With r²SCAN+rVV10 with HSE06 band edges, we obtain for Cu2HgSiTe4(001) covered by AcOBr(001) a valence offset (film less substrate) of -2.70 eV and a conduction offset (film less substrate) of 1.79 eV. With r²SCAN, we obtain for S1 Se3 Zn4 (R3m, #160) a shear modulus of 31 GPa and a Young's modulus of 81 GPa. With r²SCAN+rVV10 with HSE06 band edges, we obtain for the CoAl(110)–corundum-type Al2O3(01−12) interface an electron barrier of 3.92 eV. With r²SCAN+rVV10, we obtain for ZrAl3(001) on a Fe2B(101) substrate a work of separation of 3.44 J/m², a shortest distance across of 2.25 Å and a contact potential of 0.0816 eV.